DFT results

Q: What does r²SCAN give for TiV5 (C2/m)?
A: The formation energy is 0.00 eV per atom.